Calculated properties

* 4H-SiC, O–Ti complex (O_C–Ti_Si), 4H polytype, charge -1, spin 1/2, on the hexagonal site of C and the quasi-cubic site of Si, about Cs symmetry, nucleus: Si with 4 C at 1.84 to 1.91 Å, 3.34 Å from the atom with the most spin, mean of 2 alike: DD-PBE0 on HSE06 geometries site spin magnetisation (Voronoi-cell integration) 0.007 electrons
* the aqueous cleavage of the Al-Sb bond of Al(OH)2(H2O)-SbH2 (a cluster model of AlSb) by HCl, 3 further explicit waters, etchant at 1 mol/L, its parts already together, a path on which the metal first binds the new group: r²SCAN-D4/SMD//B3LYP-D4 (remark: this method missed its lab check; the metal has fewer neighbors than in many solids, so may react far more easily than its film; the metal may hold too few waters; ωB97M-V's barriers on metals are below measured ones) free energy of activation ΔG_act (25 °C, max. rise from reactants or any prior minimum) 36.9 kJ/mol, log10 of the per-bond transition state theory rate in s⁻¹ at 25 °C with 1 M preformed etchant complex 6.3
* beta-Si₃N₄, Hf–Mg complex (Hf_Si–Mg_Si), lowest formation energy configuration for each q: HSE06 hybrid DFT (remark: not checked against measurements) ΔEf (q = 0) at a hydrostatic volume change ΔV/V0 = -1.5% 433 meV, ΔEf (q = 0) at a hydrostatic volume change ΔV/V0 = +1.5% -438 meV, change in defect formation energy at -2% biaxial strain in the (001) plane for charge state 0 1131 meV, change in defect formation energy at +2% biaxial strain in the (001) plane for charge state 0 -1308 meV, formation energy at -1% strain under [100] uniaxial stress relative to the unstrained crystal, charge state 0, energetically most favourable orientation 95 meV, formation energy at +1% strain under [100] uniaxial stress relative to the unstrained crystal, charge state 0, energetically most favourable orientation -317 meV
* bare W(110) surface, band of the symmetric C-H stretch of CH3 bonded to Si (one mode per cell) at the reacting site after the step SiMe3(NMe2) → SiMe3* + NMe2*, supercell cross-section 1.1 nm²: r²SCAN+rVV10 (remark: the product may have lower forms) mean length of the bonds involved in the stretch 1.096 Å, bond-projected interatomic force constant in Cartesian coordinates 29.7 eV/Å²
* (0001)-oriented wurtzite Al₀.₆₇Sc₀.₃₃N between shorted (110)-oriented molybdenum electrodes, 8 cation planes thick, ordered alloy with zigzag chains of the rarer cation, bcc Mo strained to fit the film, abrupt single-domain model, with 1/3 N removed and 1/3 O added for each outermost cation at its top interface, at the top electrode: r²SCAN+rVV10 (remark: this method missed its lab check; includes any change in the interface's bonding) n-type SBH difference between polarization states (away from minus toward the electrode) 0.20 eV, effective screening length λ_eff 0.008 Å
* a-InGaZnO (In:Ga:Zn = 2:1:2), O atom (bonded to 2 In and 1 Ga; 2.74 Å from the defect) at interstitial H (charge -1; as H on metal; nearest metals Zn at 1.7 Å, Zn at 1.7 Å, In at 3.2 Å, In at 3.2 Å and Zn at 3.5 Å): LAK on r²SCAN geometries (remark: such values missed their lab check; a learned potential made the glass; usually not the lowest form at this charge) oxygen-17 quadrupolar coupling C_Q 5.67 MHz
* CH₃CH₂I(ad) on a Mo(110) slab preloaded with 2.3 C5H4Et groups per nm², cell cross-section 1.75 nm^2: rev-vdW-DF2 d(I_ads–Mo_surf), shortest 2.79 Å, r(C–H) within the adsorbate 1.10 Å, d(C–C) in the adsorbate 1.51 Å, r(C–I) within the adsorbate 2.36 Å
* the reaction cyclo[C(CH2)CHCHCHCH]* → cyclo[C(CH2)CCHCHCH]* + H* on Al-terminated D023-ZrAl3(110): RPBE//rev-vdW-DF2 intrinsic activation energy of the surface step, from the adsorbed reactant 1.43 eV, ETS − E(gas-phase reactant) 0.44 eV
* alpha-Al₂O₃, Y–Zn complex (Y_Al–Zn_Al), charge +2, spin 3/2, about C1 symmetry, nucleus: Al with 6 O at 1.83 to 2.00 Å, 1.91 Å from the atom with the most spin: HSE06 hybrid DFT (remark: the ground state is unsure) quadrupole coupling constant CQ(²⁷Al) -3.16 MHz, asymmetry parameter η 0.20, site spin magnetisation (Voronoi-cell integration) -0.008 electrons, s contribution to the site's PAW-sphere spin magnetisation -0.003 electrons, site-projected net spin of p character (PAW sphere) -0.005 electrons, d-projected spin magnetization within the atom's PAW sphere -0.001 electrons
* CCH₂NH₂ adsorbed on the Co/Si-terminated CoSi₂(110) surface: rev-vdW-DF2 r(N–H) within the adsorbate 1.02 Å
* single Pd_Si defect 2.7 Å beneath the Si-terminated IrSi(011) surface, shortest axis b, longest axis c: BEEF-vdW on rescaled rev-vdW-DF2 geometries (remark: the same calculation in rev-vdW-DF2 missed its lab check on pure metals) Pd_Si defect formation energy with chemical potentials from solid Pd and solid Si 3.07 eV
* amorphous indium zinc oxide with an atomic In:Zn ratio of 1:2, O atom (bonded to 4 Zn; 3.03 Å from the defect) at two interstitial H from a split H2 (charge 0; as one H on metal and a hydroxyl; the metals nearest to either H are Zn at 1.6 Å, Zn at 2.4 Å, Zn at 2.4 Å, Zn at 2.5 Å and In at 2.6 Å): r2SCAN meta-GGA (remark: such values missed their lab check; a learned potential made the glass) oxygen-17 quadrupolar coupling C_Q 2.24 MHz, electric field gradient asymmetry parameter 0.44
* reaction HI* → H* + I* on Ru/Si-terminated CsCl-type RuSi(110) precovered with 5.1 I per nm², cell cross-section 0.97 nm^2: harmonic transition-state theory on rev-vdW-DF2 (remark: this method missed its lab check on clean surfaces' barriers) base-10 logarithm of the forward reaction rate constant in s⁻¹ at 200 °C 11.4, base-10 logarithm of the forward reaction rate constant in s⁻¹ at 300 °C 11.7, base-10 logarithm of the forward reaction rate constant in s⁻¹ at 400 °C 11.9
* amorphous indium gallium oxide with an atomic In:Ga ratio of 1:1, O atom (bonded to 2 In and 1 Ga; 2.51 Å from the defect) at an O vacancy (charge 0; the missing O was bonded to 1 In and 2 Ga; nearest metals Ga at 1.5 Å, Ga at 1.7 Å, In at 2.3 Å, In at 3.5 Å and In at 3.6 Å): r2SCAN meta-GGA (remark: such values missed their lab check; a learned potential made the glass) oxygen-17 quadrupolar coupling C_Q 5.59 MHz, electric field gradient asymmetry parameter 0.21
* BSG (Si₃₀B₈O₇₂, B:Si = 4:15), one N2 molecule, guest in the most stable position of one cell, its centre 3.4 Å from the nearest atom of the empty glass, nearest guest–host pair N–O at 3.21 Å: r²SCAN on r²SCAN+rVV10 geometries (remark: not checked against measurements; the glass is a bond-switching model) binding energy of the dissolved species in the host (free gas as zero, negative if bound) -0.08 eV
* cubic BN, B-on-N antisite defect (B_N), N↑ − N↓ equivalent to 1 μB at q = +1 and 2 μB at q = 0: r2SCAN meta-GGA (remark: the spin is unsure; this method missed its lab check) transition level ε(+/0) measured from the VBM 0.81 eV, transition level ε(+/0) measured down from the CBM 4.19 eV
* O-vacancy defect in an a-In-Zn-O film composition of In:Zn = 1:1 (atomic), 25 potential electron traps sampled, Fermi level at the conduction band bottom: HSE06 hybrid DFT (remark: a learned potential made the glass; not checked against measurements) percentage of sites with q = +2 as the lowest-energy charge state 76 %, percentage of sites with q = 0 as the lowest-energy charge state 24 %
* gaseous Rh(Me-amd)(cod), name: (1,5-cyclooctadiene)(N,N'-dimethylacetamidinato)rhodium: binary-encounter-Bethe (BEB) theory on G0W0 levels//ωB97X-D3(BJ) (remark: not checked against measurements) Maxwellian electron-impact ionization rate coefficient at Te = 2 eV 2.7e-15 m³/s, Maxwellian electron-impact ionization rate coefficient at Te = 3 eV 1.6e-14 m³/s, Maxwellian electron-impact ionization rate coefficient at Te = 5 eV 8e-14 m³/s, Maxwellian electron-impact ionization rate coefficient at Te = 10 eV 3.6e-13 m³/s
* amorphous In-Ga oxide (In:Ga = 1:5), O atom (bonded to 3 Ga at 1.85 to 1.90 Å) (the 3rd highest in coupling of 3 such), defect-free, quenched sample 7: r²SCAN with semicore states (remark: such values missed their lab check; a learned potential made the glass) oxygen-17 quadrupolar coupling C_Q 5.33 MHz
* dissociation of adsorbed NH₃ into adsorbed NH₂ and H on Ru(101̄5) with 1.8 preadsorbed Cp ligands per nm², cell cross-section 1.69 nm^2: RPBE//rev-vdW-DF2 intrinsic activation energy of the surface step, from the adsorbed reactant 1.01 eV, reverse reaction barrier with respect to separately adsorbed products 1.71 eV
* a-InGaZnO (In:Ga:Zn = 3:1:1), In atom (bonded to 6 O; 3.51 Å from the defect) at an O vacancy (charge +2; the missing O was bonded to 2 In and 1 Ga; nearest metals Ga at 2.1 Å, In at 2.2 Å, In at 2.3 Å, In at 3.1 Å and Zn at 3.4 Å): r2SCAN meta-GGA (remark: such values missed their lab check, which had only other elements; a learned potential made the glass) QCC C_Q for In-115 -293 MHz, electric field gradient asymmetry parameter 0.73
* CH4 adsorbed on Al/Co-terminated CoAl(110) precovered with 4.4 AlCl per nm², 0.91 nm² cell: r²SCAN+rVV10//rev-vdW-DF2 (remark: the same calculation in rev-vdW-DF2 missed its lab check on clean surfaces; the program warned about an electronic state; the slab's lower magnetic state isn't used) binding energy to the surface (negative if bound) -0.24 eV, change in adsorption energy relative to the clean surface (positive = weaker binding) -0.11 eV
* IrO₂ (P4₂/mnm), Ag dissolved, rich limits from the elemental reference phases or the onset of spontaneous vacancy formation, neglecting secondary compound phases: RPBE on r²SCAN geometries (remark: the same calculation in r2SCAN missed its lab check; this route is in doubt) Ir-rich equilibrium activation enthalpy of diffusion via V_Ir, with its most stable site as the zero of energy 6.13 eV, Q (V_Ir mechanism, equilibrium, O-rich, from the most stable site) 4.30 eV
* reaction TaH2(NH2)Cp2* → TaH2Cp2* + NH2* on N-terminated ε-TaN(10-11): harmonic transition-state theory on RPBE//rev-vdW-DF2 (remark: an adsorbate's ring lies on the surface, and has nearly left its metal; the barrier may be too low, as DFT didn't follow the whole path) 300 °C reverse rate constant per site at unit coverages, log10(k/s⁻¹) 0.7